Simulation summary

When a neutral La vacancy (site 2 of 2) in Mg2La3In4 in C2/m (36-atom cell, from the pure elements) is calculated with HSE06 (remark: doubtful: it includes the strain energy of another functional's geometry), the formation energy is 2.85 eV.
We ran rMS-RPBEl on a neutral vanadium vacancy defect in VMo5Ge2 in #115 (32-atom cell, from the pure elements) (remark: doubtful: it includes the strain energy of another functional's geometry) and found that its formation energy is 2.80 eV.
When a neutral Pd vacancy defect in Mg5PdZn2 in #69 (32-atom cell, from the pure elements) is calculated with LDA, the formation energy is 2.04 eV.
When a neutral Ta-on-Sn antisite (site 2 of 2) in Ta2Sn2S7Se in P3m1 (48-atom cell, from the pure elements) is calculated with r2SCAN (remark: doubtful: it includes the strain energy of another functional's geometry), the formation energy is -1.57 eV.